According to PBEsol+DMFT, Si substituting for Ge in beta-MoGe2 (I4/mmm) (1 in 18) has a maximum PM-phase persistent d-shell moment of 0.078 Bohr magnetons and a largest equal-time local magnetic moment of any d shell of 1.709 Bohr magnetons.
At the PBEsol+DMFT level, Ru4Mn2Sc3Hf3 (#139) shows a maximum PM-phase persistent d-shell moment of 2.062 Bohr magnetons and a largest equal-time local magnetic moment of any d shell of 2.660 Bohr magnetons.
According to PBEsol+DMFT, Ni3Pt4Mo (#12) has a maximum PM-phase persistent d-shell moment of 0.336 Bohr magnetons and a largest equal-time local magnetic moment of any d shell of 1.800 Bohr magnetons.
According to PBEsol+DMFT, Ti4N (Pm-3m) has a maximum PM-phase persistent d-shell moment of 0.359 Bohr magnetons and a largest equal-time local magnetic moment of any d shell of 1.716 Bohr magnetons.
At the PBEsol+DMFT level, Mn2CdBr6 (#162) shows a maximum PM-phase persistent d-shell moment of 4.870 Bohr magnetons and a largest equal-time local magnetic moment of any d shell of 4.883 Bohr magnetons.
At the PBEsol+DMFT level, Cr6ZrP4 (#187) shows a maximum PM-phase persistent d-shell moment of 0.782 Bohr magnetons and a largest equal-time local magnetic moment of any d shell of 2.099 Bohr magnetons.
At the PBEsol+DMFT level, Ni4CoHf (#216) shows a maximum PM-phase persistent d-shell moment of 1.572 Bohr magnetons and a largest equal-time local magnetic moment of any d shell of 1.831 Bohr magnetons.
According to PBEsol+DMFT, L21 AlCu2Mn has a maximum PM-phase persistent d-shell moment of 3.254 Bohr magnetons and a largest equal-time local magnetic moment of any d shell of 3.443 Bohr magnetons.
According to PBEsol+DMFT, ZnNiCoHf (#216) has a maximum PM-phase persistent d-shell moment of 0.372 Bohr magnetons, a largest equal-time local magnetic moment of any d shell of 1.426 Bohr magnetons and a quasi-particle mass in units of the bare band mass of 1.442.
According to PBEsol+DMFT, a neutral vacant Al site (site 4 of 6) in Al11Co (#164) (48-atom supercell) has a maximum PM-phase persistent d-shell moment of 0.344 Bohr magnetons and a largest equal-time local magnetic moment of any d shell of 1.372 Bohr magnetons.
At the PBEsol+DMFT level, CrMoAs2 (Pmc21) shows a maximum PM-phase persistent d-shell moment of 1.055 Bohr magnetons, a largest equal-time local magnetic moment of any d shell of 2.255 Bohr magnetons and a quasi-particle mass in units of the bare band mass of 1.736.
At the PBEsol+DMFT level, a Cd atom occupying a Ga lattice site (2-fold site) in Ga5Co (#140) (site fraction 1/20) shows a maximum PM-phase persistent d-shell moment of 0.124 Bohr magnetons and a largest equal-time local magnetic moment of any d shell of 1.375 Bohr magnetons.
According to PBEsol+DMFT, the neutral Cr self-interstitial in CrW2S4Se2 (#156) (36-atom supercell) has a maximum PM-phase persistent d-shell moment of 4.528 Bohr magnetons and a largest equal-time local magnetic moment of any d shell of 4.585 Bohr magnetons.
At the PBEsol+DMFT level, trivanadium tetrasulfide (V3S4) (#176) shows a maximum PM-phase persistent d-shell moment of 0.441 Bohr magnetons and a largest equal-time local magnetic moment of any d shell of 1.889 Bohr magnetons.
According to PBEsol+DMFT, a vanadium atom occupying a Ga lattice site in β-gallium(II) selenide (#194) (site fraction 1/16) has a maximum PM-phase persistent d-shell moment of 2.212 Bohr magnetons and a largest equal-time local magnetic moment of any d shell of 2.528 Bohr magnetons.
At the PBEsol+DMFT level, the (100) NiCrSrP2 surface (#119) (3.8 Å thick film) shows a maximum PM-phase persistent d-shell moment of 3.021 Bohr magnetons and a largest equal-time local magnetic moment of any d shell of 3.358 Bohr magnetons.
According to PBEsol+DMFT, a neutral Pt-on-Se antisite (site 9 of 9) in VPt4SSe9 (P3m1) (45-atom cell) has a maximum PM-phase persistent d-shell moment of 1.537 Bohr magnetons and a largest equal-time local magnetic moment of any d shell of 2.222 Bohr magnetons.
According to PBEsol+DMFT, an Os atom occupying a Fe lattice site in Au2Pd5Fe (#139) (site fraction 1/4) (remark: doubtful: differences from other cells or methods may come from unequal k-meshes, smearings or other settings) has a maximum PM-phase persistent d-shell moment of 2.990 Bohr magnetons and a largest equal-time local magnetic moment of any d shell of 3.076 Bohr magnetons.
According to PBEsol+DMFT, a Cd atom occupying an Al lattice site in CsCl-type cobalt aluminide (site fraction 1/16) has a maximum PM-phase persistent d-shell moment of 0.134 Bohr magnetons and a largest equal-time local magnetic moment of any d shell of 1.321 Bohr magnetons.
According to PBEsol+DMFT, a Cr atom occupying a Ta lattice site in TaZrHfS6 (#156) (site fraction 1/4) has a maximum PM-phase persistent d-shell moment of 3.245 Bohr magnetons and a largest equal-time local magnetic moment of any d shell of 3.462 Bohr magnetons.
According to PBEsol+DMFT, Ni2MgO4 (#141) has a maximum PM-phase persistent d-shell moment of 0.977 Bohr magnetons and a largest equal-time local magnetic moment of any d shell of 1.347 Bohr magnetons.
At the PBEsol+DMFT level, the (10-11) surface of IrCo (R-3m) (4.5 Å film) shows a maximum PM-phase persistent d-shell moment of 0.975 Bohr magnetons, a largest equal-time local magnetic moment of any d shell of 1.690 Bohr magnetons and a quasi-particle mass in units of the bare band mass of 2.099.
At the PBEsol+DMFT level, manganese aluminum (MnAl) (#221) shows a maximum PM-phase persistent d-shell moment of 1.963 Bohr magnetons and a largest equal-time local magnetic moment of any d shell of 2.569 Bohr magnetons.
According to PBEsol+DMFT, CrTi3Cu2S8 (#166) (remark: not the ground state) has a maximum PM-phase persistent d-shell moment of 3.090 Bohr magnetons and a largest equal-time local magnetic moment of any d shell of 3.327 Bohr magnetons.